Compound; Symmetry; System; Method; Remark; Result
bare Mo(110) slab; -; reaction Ru(EtCp)(NC4H4) → Ru(EtCp)* + NC4H4* (Ru(EtCp)(NC4H4) = (ethylcyclopentadienyl)(pyrrolyl)ruthenium), A = 1.12 nm² per cell; RPBE//r²SCAN+rVV10; "r2SCAN+rVV10 missed its lab check on barriers; a higher saddle may lie on the way"; apparent activation energy relative to the separated reactants -1.51 eV
isolated Mo(ads) on biaxially strained Cu(110) (ε = −3%, compressive); -; -; RPBE; "the same calculation in r2SCAN+rVV10 missed its lab check on metal adatoms; the adatom is metastable, as it's lower once it enters or rearranges the surface; the adatom is partly embedded, or the surface buckles under it"; adatom adsorption energy E_ads (gas-phase atom as zero, negative if bound) -2.739 eV
(101) surface of α-cristobalite SiO₂ with 4.9 Q³ silanols/nm²; -; gain peak (mostly the symmetric C-H stretch of CH3 bonded to C) in the infrared difference spectrum (after less before, reacting groups only, field normal to the surface, 20 cm-1 line width) of the step O-H* + Mo(NtBu)2(NMe2)2 → O-Mo(NtBu)2(NMe2)* + HNMe2, in-plane cell area of 1.6 nm²; r²SCAN+rVV10; "such values missed their lab check in r2SCAN+rVV10; the product may have lower forms"; harmonic frequency 3016 cm^-1
wurtzite ZnO; P63mc; N on O's site, charge +2, spin 1/2, about Cs symmetry, nucleus: Zn with 3 O at 1.95 to 1.96 Å and 1 N at 2.13 Å, 2.13 Å from the atom with the most spin, mean of 2 alike; PBEsol on HSE06 geometries; "this charge is never the stable one; the isotropic part lacks core polarization"; "⁶⁷Zn isotropic hyperfine interaction A_iso 29.0 MHz; b(⁶⁷Zn) (hyperfine convention A∥ = a + 2b) 5.26 MHz"
Si0.5Ge0.5(100)-(2×1), with one Cl on each dimer atom; -; "etch step (*Ge)(*Si)SiCl2 + H(g) → (*Ge)SiHCl2 + *Si• (H• breaking the Si-Si back bond; once the site has reacted with 1 Cl2), 1.22 nm² cell"; HSE06-D3(BJ)//r²SCAN+rVV10; "not checked against measurements; includes the strain of a crowded layer; one random arrangement of the alloy; other bonds change too"; reaction energy referenced to the separated reactants -1.69 eV
reaction Ru(tmm)(CO)3(g) + CH3OH(g) → Ru(s) + CH3C(CH2)CH3(g) + HCHO(g) + 3 CO(g); -; tmm: trimethylenemethane; r²SCAN+rVV10//rev-vdW-DF2; this method missed its lab check, putting depositions too far uphill; "reaction energy (electronic) 2.70 eV; reaction free energy ΔG(T = 200 °C, pi = 1 bar for each gas) 0.29 eV; reaction free energy ΔG(T = 300 °C, pi = 1 bar for each gas) -0.16 eV; reaction free energy ΔG(T = 400 °C, pi = 1 bar for each gas) -0.61 eV"
HBr/m-HfO₂(1̄11) at a coverage of 5.3 HBr per nm², starting from the clean surface; -; removal of one surface atom as H2O(g), surface area of 1.31 nm² per cell; r²SCAN+rVV10; "not checked against measurements; a rebuilt layer, which a real surface needn't reach; an upper bound"; energy of removal at the most favourable site found, using surface ligands where any are needed 1.46 eV
SrCu2Sn2; C2/m; r2SCAN structure, axes b < c < a; r²SCAN + spin-orbit coupling; -; average carrier speed at the Fermi level 7.67 ×10⁵ m/s
In-Gd co-doped wurtzite AlN with 4.17% In and 4.17% Gd on the cation sites; -; unstressed, disorder represented by a single Al₄₄In₂Gd₂N₄₈ quasirandom cell; DFT (LDA); -; "κ⊥ (static, perpendicular to c, fixed strain) 8.64; static dielectric constant along c at fixed strain 10.22"
one Fe atom on a free-standing octahedral (1T) HfSe₂ monolayer missing one Se atom from the upper face and a nearest Se atom from the lower face; -; -; RPBE on r²SCAN+rVV10 geometries; "not checked against measurements; the empty opening is metastable; assumes that the spin changes freely"; out-of-plane migration barrier through the layer from the landing site 1.07 eV
N on O's site in amorphous In-Zn oxide (In:Zn = 2:1); -; at an O site originally bonded to Zn at 1.90 Å, In at 2.05 Å, In at 2.08 Å; DFT-HSE06; "a learned potential made the glass; not checked against measurements, and a related check on crystals missed; a single hole may be bound too weakly; one site in one model; includes a lasting rearrangement of the glass"; "(0/−) acceptor level below the conduction band 0.52 eV; (0/−) acceptor level above the valence band 1.42 eV"
O-deficient, Al-doped monoclinic ZrO₂ (P21/c), 6.25% of cation sites holding Al and 1.56% of O sites empty for charge neutrality; -; lattice-matched to the polar phase's (001) plane under +1% biaxial strain, own minimum-energy orientation, cation disorder from a single Zr₃₀Al₂O₆₃ SQS; DFT (LDA); not checked against measurements; "minimum pseudocubic lattice parameter 5.050 Å; bpc (apc ≤ bpc ≤ cpc) 5.131 Å; length of the longest pseudocubic cell edge 5.242 Å"
Pb2ZrTiO6; R3m; interstitial P; DFT-r2SCAN; the guest may have taken a host atom's site; Q_Bader(P), q = -3 -1.14 e
the aqueous cleavage of the Sn-O bond of Sn(OH)3-OSn(OH)3 (a cluster model of SnO2) by H3PO4; -; 3 further explicit waters, etchant at 1 mol/L, a path on which the metal first binds the new group; PBE0-D3(BJ)/SMD//B3LYP-D4; "this method missed its lab check; the change with temperature is unreliable; rough, as its top isn't a saddle; the metal has fewer neighbors than in many solids, so may react far more easily than its film; the metal may hold too few waters; ωB97M-V's barriers on metals are below measured ones; forms with a further bridge, which can be much lower, were left out"; "common logarithm of the transition-state theory (TST) rate per bond per second in 1 molar etchant at 80 °C 7.4; common logarithm of the transition-state theory (TST) rate per bond per second in 1 molar etchant at 160 °C 8.3"
amorphous In-Ga-Zn-O (In:Ga:Zn = 2:1:1); -; Zn atom (bonded to 4 O at 1.95 to 2.06 Å), melt-quench model no. 3, without defects; LAK on r²SCAN geometries; "such values missed their lab check; a learned potential made the glass"; ⁶⁷Zn quadrupole coupling C_Q (eQV_zz/h) -19.9 MHz
FeSi-type RuSi; P213; interstitial Cu; DD-RSH-CAM; this charge state isn't settled; nearest-neighbour distance dNN of Cu (neighbour: Si), charge -1 2.09 Å
brookite TiO2; -; stress-free; r²SCAN+rVV10; "this method missed its lab check; these methods wrongly put other TiO2 phases below rutile; the brookite cell's phonons weren't tested"; ΔE_tot w.r.t. the rutile-type phase -15.7 meV per formula unit
gaseous PdCp(allyl)⁺; -; doublet, cation of: (allyl)(cyclopentadienyl)palladium; ωB97X-D3(BJ); -; ZPE correction 4.238 eV
dimerized Si(100) (2×1) fully covered by NH₂/H pairs, one per dimer, with the NH₂ groups in line along one side of the row; -; "Cl atom (bonded to Si; accepting an H bond from N) of intact adsorbed SiHCl3, adsorbed at an areal density of 0.85/nm²"; HSE06 ΔSCF on r²SCAN+rVV10 geometries; not checked against measurements; ΔEB(Cl 2p3/2) relative to Si-bonded Cl in SiHCl₃ gas -3.77 eV
amorphous InGaZnO4 of low density (5.53 g/cm³); -; "Zn atom (with a share of the trapped electrons; neighbours O at 1.84, 2.06 and 2.11 Å; nearest metal In at 2.43 Å; 3.86 Å from the defect) at an O vacancy holding one H (charge -1; as H on metal; the missing O was bonded to 3 In and 1 Ga; nearest metals Ga at 1.9 Å, In at 2.6 Å, In at 2.7 Å, In at 3.1 Å and Ga at 3.2 Å)"; LAK ΔSCF on r²SCAN geometries; "not checked against measurements; a learned potential made the glass; metals trap two of the electrons, and in HSE06 such forms are almost never as stable as charge +1; includes a lasting rearrangement of the glass; without the cell's charged background, about 0.2 eV higher per unit of positive charge"; Zn 2p XPS binding energy shift vs. the mean over Zn atoms in the defect-free film -0.22 eV
gas-phase ion-pair formation e⁻ + SiCl2(NMe2)2 → SiCl(NMe2)2⁺ + Cl⁻ + e⁻; -; -; ωB97M-V//ωB97X-D3(BJ); not checked against measurements; thermochemical threshold at 0 K 7.11 eV
the second transition state in the aqueous cleavage of the Si-N bond of Si(NH2)3-NHSi(CH3)3 (a cluster model of SiCN) by F⁻; -; "3 further explicit waters, etchant at 1 mol/L, associative path; at this point: H transfer"; ωB97M-V/SMD//B3LYP-D4; -; "Si–N(leaving group) Wiberg bond index 0.49; partial charge on the central Si from IAO population analysis 1.74 e; intrinsic atomic orbital (IAO) charge of the departing nitrogen -1.03 e"
e + Y(OH)₂ → OH + Y(OH)+ + 2e (dissociative ionization, gas phase); -; -; CCSD(T)//ωB97X-D3(BJ); not checked against measurements; thermochemical threshold at 0 K 11.10 eV
reaction Al(CH3CH(CH2)CH3)(Cp)* → Al(Cp)* + CH3CH(CH2)CH3* on Al-terminated θ-CuAl2(001); -; -; r²SCAN+rVV10//rev-vdW-DF2; "this method puts whole depositions too far uphill; a bond is so stretched that an adsorbate may be little more than its pieces"; reaction energy at infinite separation of the adsorbed species 0.04 eV
the gas-phase dissociation AlMe2(OMe) → AlMe(OMe) + CH3; -; -; PBE0-D3(BJ)//ωB97X-D3(BJ); not checked against measurements; D_0 3.37 eV
the gas-phase reaction GeMe3(OiPr) → GeMe3 + OiPr; -; -; ωB97M(2)//PBE0-D3(BJ); not checked against measurements; enthalpy of bond dissociation at 298 K 404.8 kJ/mol
fluorinated (111) surface of bixbyite In₂O₃ with 3.4 bridging F atoms per nm², following adsorption of 3.4 HF per nm²; -; surface area of 1.78 nm² per cell; HSE06//r²SCAN+rVV10; a rebuilt layer, which a real surface needn't reach; E_vac(modified) − E_vac(unmodified), each relative to the potential deep in the slab 0.22 eV
chlorine–cadmium neutral-atom pair in isolation; -; lowest electronic state found, classical scattering, repulsive part of the potential, Cd projectile on a stationary Cl target, lab-frame energy; scalar-relativistic r²SCAN; "not checked against measurements; the basis may hold a barely bound electron too tightly"; nuclear contribution to the stopping cross section at 12513 eV 2900 eV Å²
the aqueous cleavage of the Si-H bond of Si(SiH3)3-H (a cluster model of silicon) by OH⁻ with N(CH3)4⁺; -; 3 further explicit waters, etchant at 1 mol/L, its parts already together, associative path; r²SCAN-D4/SMD//B3LYP-D4; "this method missed its lab check; in ωB97M-V/SMD it lies below a neighboring minimum, so is no barrier from that side"; relative free energy of TS2 at 25 °C (Si-H cleavage, separated reactants taken as zero) 69.2 kJ/mol
NHNH/Rh(111) adsorption system; -; -; optB88-vdW//rev-vdW-DF2; the same calculation in rev-vdW-DF2 missed its lab check; "energy of adsorption (negative = exothermic) -1.94 eV; E_form using NH₃ gas and H₂ gas as references 1.24 eV"
4H-SiC; -; substitutional Fe on the Si site (FeSi), 4H structure, h site of the Si sublattice, charge-neutral defect; DFT-r2SCAN; -; "interatomic separation r(Fe-C) for the 3 C atoms closest to Fe 1.90 Å; harmonic iron–carbon stretch constant for the 3 closest carbon atoms 9.8 eV/Å²; interatomic distance r(Fe–C) to the 4th closest C atom 1.92 Å; k_stretch(Fe–C) for the 4th nearest C 9.9 eV/Å²"
gas-phase reaction Ge(OtBu)2 → Ge(OtBu) + OtBu; -; -; a collision-limit estimate on ωB97M-V//PBE0-D3(BJ); not checked against measurements; "maximum possible log10 k∞ at 200 °C, k∞ in s⁻¹ -22.4; maximum possible log10 k∞ at 300 °C, k∞ in s⁻¹ -15.0; maximum possible log10 k∞ at 400 °C, k∞ in s⁻¹ -9.8"